Computed values

The reaction O-[C3H9Si]* + Ru(acac)3 → O-Ru(acac)2* + [C3H9Si]acac (Ru(acac)3 = tris(acetylacetonato)ruthenium) at a full inhibitor layer of (dimethylamino)trimethylsilane (bound by SiMe3(NMe2) + H* → SiC3H9* + C2H7N; 0.7 per nm²) on methylated amorphous SiO2 with 2.8 Si-CH3/nm² and 1.4 OH/nm² (model of SiOCH) (cell footprint 1.45 nm², gas pressure set to 10 Pa) was studied in transition-state theory on optB88-vdW//r2SCAN+rVV10 (remark: not checked against measurements; a higher saddle may lie on the way; crowded by its periodic images; from a constrained structure, not a true saddle; one patch of a glass that a learned potential made; the slab may have a lower form; with estimated vibrations), where its log10 of the net rate per site in s⁻¹ at 150 °C, for this reaction in the absence of competing ones equals -23.6, its log10 of the net rate per site in s⁻¹ at 250 °C, for this reaction in the absence of competing ones equals -18.7 and its log10 of the net rate per site in s⁻¹ at 350 °C, for this reaction in the absence of competing ones equals -16.5. the gas-phase reaction between ScCl3 and SiCl3 yielding ScCl2 and SiCl4 by abstraction was studied in CCSD(T)//ωB97X-D3(BJ) (remark: the same calculation in ωB97M-V missed its lab check on transition metals' reaction enthalpies), where its reaction enthalpy ΔHr (298 K) equals 58.9 kJ mol⁻¹.